DFT results

C14 Laves phase DyMg2 (space group P63/mmc); DFT (r2SCAN) (remark: metallic, and in good metals electrons carry most of the heat); electronic thermal conductivity by Wiedemann Franz at 300 K 15 W/(m K); bulk over shear modulus 1.80; longitudinal sound speed 4.16 km/s; transverse sound speed 2.35 km/s; mean sound speed 2.61 km/s; Debye temperature 263 K; minimum lattice thermal conductivity 0.56 W/(m K)
La₂MgPd₄P₃ (space group P4̄m2); DFT (r2SCAN); quadrupole coupling size (Mg) 0.689 MHz; highest NQR line (Mg) 0.207 MHz
Zr2CuAl8 (space group P4/mmm); DFT (r2SCAN); volume 17 Å³ per atom
SrCa₃Ir (space group C2/m); DFT (r2SCAN); elastic constant (C46) -1.5 GPa
Li₃Cr₂NpS₆ (space group C2/m); DFT (r2SCAN); energy of formation -1.5 eV per atom
RbCO3 (space group C2/c); r2SCAN shifted to the HSE06 gap; refractive index at 589 nm (at 21° from a) 1.42; refractive index at 589 nm (along b) 1.60; refractive index at 589 nm (at 59° from c) 1.67
BaCu(SeO₃)₂ (space group P2₁/c); r2SCAN+U; net moment 0.1 μB per atom
Ag3Sb4F24 (space group I-43d); DFT (r2SCAN); field gradient Vzz (Ag) -6.89 ×10²¹ V/m²; field gradient's asymmetry (Ag) 0.00; field gradient Vzz (Sb) -0.63 ×10²¹ V/m²; field gradient's asymmetry (Sb) 0.00; quadrupole coupling size (Sb) 8.28 MHz; highest NQR line (Sb) 2.48 MHz
HfZrMnRu (space group P4mm); DFT (r2SCAN); quadrupole coupling size (Zr) 4.69 MHz; highest NQR line (Zr) 1.41 MHz; field gradient Vzz (Mn) 0.03 ×10²¹ V/m²; field gradient Vzz (Ru) 1.58 ×10²¹ V/m²; field gradient's asymmetry (Ru) 0.00; quadrupole coupling size (Ru) 17.5 MHz
GaNpSn₂Br₈ (space group P2/m); r2SCAN+U; other spins edge below the valence band top 0.23 eV; other spins edge above the conduction band bottom 0.06 eV
Cs₂Na₂CeS₄ (space group C2/m); r2SCAN+rVV10 shifted to the HSE06 gap; refractive index at long wavelengths 2.13; electronic permittivity 4.52; refractive index at 589 nm 2.34; birefringence at long wavelengths 0.135; birefringence at 589 nm 0.273; onset of direct absorption at 1 per μm 2.42 eV
Hf₂ZnN (space group Cmcm); DFT (r2SCAN); bulk modulus 164 GPa
Eu2MgSi2O7 (space group P-421m); DFT (r2SCAN); mean Bader basin volume (Eu) 18.8 Å³; mean Bader basin volume (Mg) 5.0 Å³; mean Bader basin volume (Si) 2.9 Å³; mean Bader basin volume (O) 16.6 Å³
SrAg₂Ga₃ (space group Cmcm); DFT (r2SCAN); nearest neighbours (Ga–Ga) 2.56 Å; nearest neighbours (Ag–Ga) 2.62 Å; nearest neighbours (Sr–Ga) 3.37 Å
Ni7Pt (space group Fm-3m); DFT (r2SCAN); calculated band gap 0.0 eV
NbCuSi (space group P4/nmm); DFT (r2SCAN); bulk modulus 195 GPa
Sc₂MgSiC (space group P4/mmm); DFT (r2SCAN); colour CIELAB (L*) 75; colour CIELAB (a*) -2; colour CIELAB (b*) -1; colour CIELAB (C*) 2
bismuth(III) sulfate (space group R3̄c); DFT (r2SCAN); nearest neighbours (S–O) 1.47 Å; nearest neighbours (Bi–O) 2.30 Å
Y₂GeSi₂ (space group Immm); DFT (r2SCAN); elastic constant (C11) 137 GPa; elastic constant (C12) 41.2 GPa; elastic constant (C13) 62.9 GPa; elastic constant (C22) 127 GPa; elastic constant (C23) 47.5 GPa; elastic constant (C33) 194 GPa
SrFe₄Cm₃O₁₂ (space group Pm); hybrid DFT (HSE06); calculated band gap 0.0 eV
PdAuGa₄ (space group I4₁/amd); DFT (r2SCAN); field gradient Vzz (Pd) -0.30 ×10²¹ V/m²; field gradient's asymmetry (Pd) 0.00; quadrupole coupling size (Pd) 4.76 MHz; highest NQR line (Pd) 1.43 MHz; field gradient Vzz (Ga) -2.15 ×10²¹ V/m²; field gradient's asymmetry (Ga) 0.94
Ba2Pd6ZnB (space group R-3m); DFT (r2SCAN) (remark: metallic, and in good metals electrons carry most of the heat); bulk over shear modulus 3.07; longitudinal sound speed 3.89 km/s; transverse sound speed 1.85 km/s; mean sound speed 2.09 km/s; Debye temperature 231 K; minimum lattice thermal conductivity 0.58 W/(m K)
EuBi₂ (space group Cmcm); r2SCAN+rVV10; electrons per atom (filled shells, Eu 5d) 1.7; electrons per atom (filled shells, Eu 4f) 6.8; band centre from the Fermi level (filled shells, Eu 4f) -0.42 eV; electrons per atom (filled shells, Bi 6s) 1.7; band centre from the Fermi level (filled shells, Bi 6s) -10.87 eV; electrons per atom (filled shells, Bi 6p) 3.2
Fe₆AlGe (space group P4/mmm); DFT (r2SCAN); log moment slope with log volume 0.78; hydrostatic bulk modulus 158 GPa